Simulation summary

Q: What does DFT-r2SCAN give for SrGd₂O₄(001) surface [Pnma]?
A: The adsorption energy of CO at a cation site is -0.40 eV.